{"compound": "isolated neutral Ni–Ta atom pair", "system": "lowest state found, head-on (180° c.m. scattering), c.m. energies", "method": "scalar-relativistic Hartree-Fock", "remark": "not checked against measurements; lacks spin-orbit coupling, which matters here", "minimum interatomic separation R_min in a collision at 3 eV [angstrom]": 1.999, "minimum interatomic separation R_min in a collision at 10 eV [angstrom]": 1.629, "minimum interatomic separation R_min in a collision at 30 eV [angstrom]": 1.322, "minimum interatomic separation R_min in a collision at 100 eV [angstrom]": 1.062}
{"compound": "gas-phase dissociative ionization e⁻ + C5F10O → i-C3F7 + CF3CO⁺ + 2 e⁻", "system": "parent molecule: perfluoro(3-methyl-2-butanone)", "method": "B2GP-PLYP-D3(BJ)//ωB97X-D3(BJ)", "remark": "this method's mean absolute error is over its lab check's limit", "0 K thermochemical threshold energy [eV]": 11.78}
{"compound": "amorphous oxide with a metal composition of In:Ga:Zn = 1:1:2", "system": "Zn atom (bonded to 4 O at 1.94 to 2.05 Å), quenched sample no. 4, free of defects", "method": "r2SCAN with semicore states", "remark": "such values missed their lab check; a learned potential made the glass", "zinc-67 quadrupolar coupling C_Q [MHz]": 19.1}
{"compound": "Ta(110) (clean surface)", "system": "ordered monolayer of the phosphonic acid C18H39O3P (R-PO(OH)2 → RPO3H* + ½ H2, R = octadecyl)", "method": "BEEF-vdW on rev-vdW-DF2 geometries", "remark": "this kind of calculation missed its lab check", "energetically most favorable coverage on a per-molecule basis (out of 3.72, 4.35 and 5.21) [molecules/nm²]": 4.35}
{"compound": "gas-phase ion-pair dissociation e⁻ + OsOCl → OsO⁺ + Cl⁻ + e⁻", "method": "CCSD(T)//ωB97X-D3(BJ)", "remark": "not checked against measurements; some of this molecule's thresholds have a large triples correction; a ground state's spin is unsure", "0 K thermochemical threshold energy [eV]": 9.92}
{"compound": "amorphous indium-gallium oxide (1:5 In:Ga)", "system": "O atom (bonded to 3 Ga; 2.76 Å from the defect) at an O vacancy (charge 0; the missing O was bonded to 3 Ga; nearest metals Ga at 1.5 Å, Ga at 1.6 Å, Ga at 2.3 Å, In at 3.1 Å and Ga at 3.4 Å)", "method": "LAK on r2SCAN geometries", "remark": "such values missed their lab check; a learned potential made the glass", "C_Q(¹⁷O) [MHz]": 5.59}
{"compound": "elementary step SiH3I* + * → SiH3* + I* on tetragonal WSi2(112) with Si termination", "method": "RPBE//rev-vdW-DF2", "remark": "not checked against measurements", "reaction energy with each species adsorbed separately [eV]": -1.38}
{"compound": "gaseous MoH2", "system": "name: molybdenum dihydride", "method": "ωB97M-V//ωB97X-D3(BJ)", "Mo 4d character of the orbital vacated on vertical ionization [%]": 55, "Mo 5s character of the orbital vacated on vertical ionization [%]": 36, "H 1s character of the orbital vacated on vertical ionization [%]": 6, "RMS radius of the vertically ionized orbital [angstrom]": 1.5}
{"compound": "dissociative electron capture by gaseous SnF3 to give SnF2 + F⁻", "method": "r2SCAN-D4//ωB97X-D3(BJ)", "remark": "not checked against measurements", "0 K thermochemical threshold energy [eV]": -0.50}
{"compound": "Cu2O(100) (native Cu oxide model, 5.6 bridging OH/nm²) vs. a-SiO2 (4.1 OH/nm²)", "system": "initial uptake of bis(cyclopentadienyl)dimethylhafnium with no inhibitor, 10 Pa precursor partial pressure", "method": "transition-state theory on HSE06-D3(BJ)//r2SCAN+rVV10 (no better than guessing on published processes)", "remark": "r2SCAN+rVV10 missed its lab check on sticking probabilities; first steps on ideal surfaces, not a film's selectivity; one patch of a glass that a learned potential made; the slab has a lower form; this approach missed its lab check on selectivity", "orders of magnitude in uptake-rate ratio, oxidized Cu over SiO2, at 150 °C": -0.1, "orders of magnitude in uptake-rate ratio, oxidized Cu over SiO2, at 250 °C": -0.8, "orders of magnitude in uptake-rate ratio, oxidized Cu over SiO2, at 350 °C": -1.6}
{"compound": "monoclinic InGaZnO4", "space_group": "P2/m", "system": "complex formed by a zinc vacancy defect and a hafnium atom occupying an indium lattice site, Ga and Zn ordered in rows, charge 0, spin 1/2, on the In site with 6 O at a mean 2.19 Å, about C1 symmetry, nucleus: O with 1 Ga at 1.89 Å and 1 Zn at 1.99 Å, with the most spin", "method": "r2SCAN on HSE06 geometries", "remark": "this charge is never the stable one; in a test radical the isotropic part was over 25% off the all-electron value", "¹⁷O isotropic hyperfine coupling constant [MHz]": -92.8, "¹⁷O anisotropic HFCC A_aniso (A∥ = A_iso + 2A_aniso) [MHz]": -116}
{"compound": "gaseous Al(hfac)(CH3)2", "system": "hfac: hexafluoroacetylacetonate", "method": "PBE0-D3(BJ)", "dipole moment μ [D]": 1.20, "E_HOMO [eV]": -7.49, "computed frontier orbital energy gap [eV]": 4.07, "ZPVE [kJ mol⁻¹]": 366.5, "absolute entropy at 298 K and standard pressure [J/(mol K)]": 557}
{"compound": "amorphous Al2O3 with 7.2 OH/nm²", "system": "inhibitor layer of pinacolborane (bound by HBpin + H* → BC6H12O2* + H2), surface cell area 1.11 nm²", "method": "optB88-vdW//r2SCAN+rVV10", "remark": "r2SCAN+rVV10 missed its lab check on layers' densities and losses; one patch of a glass that a learned potential made; the slab has a lower form", "saturation density of molecules, until sites are exhausted or further molecules bind over 0.6 eV more weakly than the first [molecules per nm²]": 2.7}
{"compound": "amorphous Ga2O3", "system": "O atom (neighbours Ga at 1.81 Å (which has 3 O), Ga at 1.89 Å (4 O), Ga at 1.97 Å (6 O); 2.83 Å from the defect) at an O vacancy (charge 0; the missing O was bonded to 3 Ga; nearest metals Ga at 1.3 Å, Ga at 1.8 Å, Ga at 1.9 Å, Ga at 3.2 Å and Ga at 3.4 Å), spectral broadening 1 eV, measured ZnO peak used as the energy calibration standard", "method": "LAK with a full core hole on r2SCAN geometries", "remark": "not checked against measurements; a learned potential made the glass; includes a lasting rearrangement of the glass", "O K-edge XAS peak cross-section (1st of 4 peaks) [Mb]": 1.10, "cross section at the 2nd of 4 maxima in the O K-edge NEXAFS [Mb]": 0.87, "σ_peak (O K-edge XAS, peak 3 of 4) [Mb]": 0.56, "absolute height of the 4th of 4 oxygen K-edge XAS peaks [Mb]": 0.58}
{"compound": "gaseous ICl3", "system": "name: iodine trichloride", "method": "ωB97M-V//ωB97X-D3(BJ)", "Cl 3p character of the orbital vacated on vertical ionization [%]": 57, "I 5p character of the orbital vacated on vertical ionization [%]": 42, "RMS radius of the vertically ionized orbital [angstrom]": 2.2}
{"compound": "charge-compensated Ga-doped tetragonal Hf0.5Zr0.5O2 (P42/nmc) with Ga on 12.5% of cation sites and vacancies on 3.12% of O sites", "system": "lattice-matched to the polar phase's (111) plane under +2% biaxial strain, own minimum-energy orientation, cation disorder from a single Hf14Zr14Ga4O62 SQS", "method": "r2SCAN+rVV10", "remark": "the tetragonal cell is distorted, and is tetragonal only on average", "ECN(O)": 3.1, "mean bond length at O sites [angstrom]": 2.104}
{"compound": "monoclinic HfO2", "space_group": "P21/c", "system": "oxygen-vacancy-assisted migration of oxygen-site sulfur, path: the lowest for long-range travel within one plane, charge 0", "method": "r²SCAN", "remark": "a rival form or path lies close; a doubtful electronic state; not checked against measurements", "diffusion barrier at +2% equibiaxial strain in the (001) plane [eV]": 2.778, "migration barrier Em, uniaxially stressed along [100] to +1% strain [eV]": 2.955}
{"compound": "the aqueous cleavage of the Al-Sb bond of Al(OH)2(H2O)-SbH2 (a cluster model of AlSb) by HCl", "system": "3 further explicit waters, etchant at 1 mol/L, its parts already together, an alternative to the lowest path found, direct path with no adduct", "method": "LC-ωPBE-D3(BJ)/SMD//B3LYP-D4", "remark": "this method missed its lab check; the metal has fewer neighbors than in many solids, so may react far more easily than its film; the metal may hold too few waters; ωB97M-V's barriers on metals are below measured ones", "ΔG‡ at 25 °C (maximum rise in G from the reactants or any prior minimum) [kJ mol⁻¹]": 54.3}
{"compound": "MoC", "space_group": "P-6m2", "system": "Cu migration by the vacancy mechanism, on C's site, paired with a vacancy of C", "method": "PBEsol on r2SCAN geometries", "remark": "not checked against measurements", "binding energy of the solute–vacancy pair (positive values mean binding) [eV]": 0.31}
{"compound": "periodic bulk crystal of CoCl2", "space_group": "R-3m", "system": "etch reaction CoCl2(s) + DME(g) → CoCl2(DME)(g) (DME = 1,2-dimethoxyethane)", "method": "rev-vdW-DF2//r2SCAN+rVV10", "remark": "only r2SCAN+rVV10 has a lab check's verdict", "overall ΔE per removed atom [eV]": 0.68}
{"compound": "unmodified WO3(001) in the monoclinic phase", "system": "ordered monolayer of the phosphonic acid C6H7O3P (R-PO(OH)2 → RPO3H* + H*, R = phenyl, H* on a surface anion), 3.69 molecules per square nanometre, with 2 in the computational cell", "method": "BEEF-vdW on rev-vdW-DF2 geometries", "remark": "not checked against measurements; protons moved, so the layer isn't quite the equation's product", "energy change per molecule on reaction of the gas with the uncoated surface (negative if energy is released) [eV]": -1.53}
{"compound": "zincite (ZnO)", "system": "carbon atom occupying an oxygen lattice site, charge +1, spin 3/2, about C3v symmetry, nucleus: O with 4 Zn at 1.94 to 1.99 Å, 3.22 Å from the atom with the most spin, mean of 3 alike", "method": "PBEsol on HSE06 geometries", "remark": "this charge is never the stable one", "¹⁷O isotropic hyperfine coupling constant [MHz]": -3.79, "¹⁷O anisotropic HFCC A_aniso (A∥ = A_iso + 2A_aniso) [MHz]": -3.09, "oxygen-17 quadrupole coupling constant (QCC) [MHz]": -0.48, "spin density integrated over the atom's Voronoi cell [electrons]": 0.052}
{"compound": "a-SiC:H (42 at.% H, Si40C44H60)", "system": "one CO molecule, guest in the most stable position of one cell, its centre 2.43 Å from the nearest atom of the empty glass, nearest guest–host pair C–H at 2.40 Å", "method": "r2SCAN on r2SCAN+rVV10 geometries", "remark": "not checked against measurements; the glass is a bond-switching model; for the intact gas, which may also react with the glass", "dissolution energy (referenced to the free gas, negative if favorable) [eV]": 0.02}
{"compound": "zinc-blende AlAs", "space_group": "F-43m", "system": "Au on Al's site", "method": "r2SCAN with HSE06 band edges", "remark": "a further charge may be stable", "highest stable charge q [e]": 0.00, "lower end of the stable charge-state range [e]": -2}
{"compound": "gaseous Si(CH2Ph)F3", "system": "name: (benzyl)trifluorosilane", "method": "ωB97M-V//ωB97X-D3(BJ)", "remark": "the ion is at best metastable", "Si 3p weight in the excess-electron MO of the relaxed anion [%]": 29, "Si 3s weight in the excess-electron MO of the relaxed anion [%]": 24, "C 2p weight in the excess-electron MO of the relaxed anion [%]": 17, "F 2p weight in the excess-electron MO of the relaxed anion [%]": 9, "C 2s weight in the excess-electron MO of the relaxed anion [%]": 4, "proportion of the added electron's orbital lying outside the occupied shells of the free atoms at the optimized anion geometry [%]": 12}
{"compound": "rock-salt ScBi", "space_group": "Fm-3m", "system": "structure optimized with r2SCAN", "method": "HSE06 + Boltzmann transport with a constant mean free path", "remark": "not checked against measurements; without dispersion, so weakly bound layers or chains may lie too far apart", "transverse orbital magnetoresistance ratio averaged over three axes for field times mean free path of 100 T nm [%]": 1.4, "transverse orbital magnetoresistance ratio averaged over three axes for field times mean free path of 1000 T nm [%]": 83, "ordinary (orbital) longitudinal magnetoresistance averaged over three axes at a field–mean-free-path product of 100 T nm [%]": 0.10, "ordinary (orbital) longitudinal magnetoresistance averaged over three axes at a field–mean-free-path product of 1000 T nm [%]": 1.7}
{"compound": "α-Ti", "space_group": "P63/mmc", "system": "Mn on Ti's site", "method": "PBEsol", "site-projected magnetic moment at the solute, μ_solute [μB]": 2.8, "defect-induced change in total magnetic moment [μB]": 3.4}
{"compound": "Cu(111) (clean surface)", "system": "ordered monolayer of the sulfonic acid C12H26O3S (R-SO3H → RSO3* + ½ H2, R = dodecyl)", "method": "BEEF-vdW on rev-vdW-DF2 geometries", "remark": "this kind of calculation missed its lab check", "energetically most favorable coverage on a per-molecule basis (out of 3.64, 4.55 and 5.21) [molecules/nm²]": 4.55}
{"compound": "clean RuAl(110)", "system": "surface Al atom (bonded to 6 Ru and 4 Al, and to O of the adsorbate; 0.2 Å below the adsorbate-free surface's top heavy atom) beside intact adsorbed WOCl4, coverage 1.00 × 10¹⁴ cm⁻²", "method": "r2SCAN ΔSCF on r2SCAN+rVV10 geometries", "remark": "its lab check passed, but had no case like this; its calibration, in a metal, may not carry over; at best metastable, as a reacted form is lower", "BE(Al 2p3/2) relative to the Fermi edge with single-line experimental calibration [eV]": 72.06}
{"compound": "free-standing (110) slab of monoclinic (P21/c) ZrO2 with 8 cation layers", "system": "substitutional NH on O sites, 3 per side per 39 Å² cell", "method": "r2SCAN+rVV10", "remark": "not checked against measurements", "percent change in the distance between cation planes 1 and 2 with respect to the bulk (counting inward from each surface and averaging the two) [%]": -9.9, "percent change in the distance between cation planes 2 and 3 with respect to the bulk (counting inward from each surface and averaging the two) [%]": 2.0, "percent change in the distance between cation planes 3 and 4 with respect to the bulk (counting inward from each surface and averaging the two) [%]": -2.4, "percent change in the distance between cation planes 4 and 5 with respect to the bulk (counting inward from each surface and averaging the two) [%]": 1.5}
{"compound": "Si-site S at the commensurate tetragonal MoSi2(110)/TiN(111) heterointerface, N-terminated on the TiN side", "system": "substitution at the most compressed Si site, coverage one solute per 0.71 nm², 4 and 9 surface cells matched, relative rotation 0.1°, TiN strained 0.9% and 0.6%", "method": "r²SCAN", "remark": "not checked against measurements; an idealized interface, with no sites tried inside the TiN; the solute relaxes over 1 Å off that site", "solute segregation energy, referenced to a substitutional site in bulk MoSi2 (negative values favour segregation) [eV]": -0.81}
{"compound": "(001)-oriented polar orthorhombic Hf0.5Zr0.5O2 (space group Pca2_1) between short-circuited (110)-oriented vanadium electrodes", "system": "8 cation planes thick, ordered alloy, bcc V strained to fit the film, abrupt single-domain model, polarization counted from cubic fluorite, planes counted from the interface that the polarization points away from", "method": "r2SCAN+rVV10", "remark": "not checked against measurements", "g(EF) for cation layer 7 [per eV per cation]": 0.034, "g(EF) for cation layer 8 [per eV per cation]": 0.32}